Computed values

Q: What does PBEsol give for amorphous Al2Y (melt-quenched) (remark: a learned potential made the glass)?
A: The minimum Y–Y interatomic distance is 3.05 Å, the minimum Y–Al pair distance r_min is 2.83 Å and the minimum Al–Al interatomic distance is 2.47 Å.